Computed values

* α-cristobalite SiO2 (101) with silanol number α_OH = 4.9 nm⁻² (single silanols), O atom (in C4H12NO3Si; bonded to 2 O) of the adsorbed product of the step O-SiH2(NEt2)* + O3 → O-SiH(NEt2)(OOOH)* (earlier: SiH2(NEt2)2 binds at O-H and loses NEt2 as HNEt2), coverage 0.61 per nm²: PBEsol ΔSCF on r2SCAN+rVV10 geometries (remark: its lab check passed, but had no case like this; the product may have lower forms; less sure, as electrons probably drifted into a level that the hole pulls down) core-level O 1s binding energy (from the vacuum level of the adsorbate-free surface, calibrated to one measured line) 540.99 eV, core-level O 1s binding-energy shift (relative to the substrate's own line) 3.05 eV
* chlorinated rutile TiO2(110), with 2.6 terminal Cl and 2.6 bridging Cl per nm², O atom (bonded to Ru; one of 2 alike) of intact adsorbed RuO4, coverage 0.87 per nm²: HSE06 ΔSCF on r2SCAN+rVV10 geometries (remark: its lab check passed, but had no case like this; less sure, as electrons probably drifted into a level that the hole pulls down) core-level O 1s binding energy (from the vacuum level of the adsorbate-free surface, calibrated to one measured line) 538.42 eV, core-level O 1s binding-energy shift (relative to the substrate's own line) 1.75 eV
* hydroxylated α-Al2O3(0001), with 15.3 bridging OH per nm², surface O atom (bonded to 2 Al, and to Al of the adsorbate; level with the adsorbate-free surface's top heavy atom) beside the adsorbed product of the step O-H* + AlBr3 → O-AlBr2* + HBr, coverage 0.73 per nm²: r2SCAN ΔSCF on r2SCAN+rVV10 geometries (remark: its lab check passed, but had no case like this; the product may have lower forms) core-level O 1s binding energy (from the vacuum level of the adsorbate-free surface, calibrated to one measured line) 534.12 eV, core-level O 1s binding-energy shift (relative to the substrate's own line) -0.12 eV, initial-state part of the O 1s shift (relative to the substrate's own line) -0.46 eV, final-state (screening) part of the O 1s shift (relative to the substrate's own line) 0.34 eV
* clean m-HfO2(001), surface O atom (bonded to 4 Hf; 2.9 Å below the adsorbate-free surface's top heavy atom) beside reacted B2H6 (split into BH2 (on Hf and O) and BH4 (on Hf)), coverage 0.95 per nm²: r2SCAN ΔSCF on r2SCAN+rVV10 geometries (remark: its lab check passed, but had no case like this; the surface is metastable, as it has a lower form; other products may be lower) core-level O 1s binding energy (from the vacuum level of the adsorbate-free surface, calibrated to one measured line) 535.90 eV, core-level O 1s binding-energy shift (relative to the substrate's own line) -0.14 eV, initial-state part of the O 1s shift (relative to the substrate's own line) -0.15 eV, final-state (screening) part of the O 1s shift (relative to the substrate's own line) 0.01 eV
* hydroxylated (-111) face of monoclinic-phase ZrO2 bearing 4.5 bridging OH groups per square nanometer, surface O atom (bonded to 3 Zr, and to Hf of the adsorbate; 0.8 Å below the adsorbate-free surface's top heavy atom) beside intact adsorbed Hf(NEtMe)4, coverage 0.75 per nm²: r2SCAN ΔSCF on r2SCAN+rVV10 geometries (remark: its lab check passed, but had no case like this; at best metastable, as a reacted form is lower; a bond of the surface opens) core-level O 1s binding energy (from the vacuum level of the adsorbate-free surface, calibrated to one measured line) 534.35 eV, core-level O 1s binding-energy shift (relative to the substrate's own line) -0.31 eV, initial-state part of the O 1s shift (relative to the substrate's own line) -0.17 eV, final-state (screening) part of the O 1s shift (relative to the substrate's own line) -0.14 eV